Computed values

Task: estimate the r2SCAN+rVV10 result for Rb2WCl6 in I4/mmm.
Answer: magnetic moment per atom 0.00 μB/atom

Task: estimate the isotropic Eliashberg theory in r2SCAN result for γ-titanium monohydride in P4_2/mmc.
Answer: superconducting transition temperature from isotropic Eliashberg theory 0.0 K

Task: estimate the r2SCAN+rVV10 result for CsScI4 in I41/a.
Answer: theoretical density 3.84 g cm⁻³, E_compound − E_competing phases 118 meV atom⁻¹ and cohesive energy per atom 3.27 eV/atom

Task: estimate the PBEsol, with HSE06's band energies result for wurtzite ZnO in P63mc (carriers: electrons).
Answer: HSE06 electron DOS effective mass 0.25 mₑ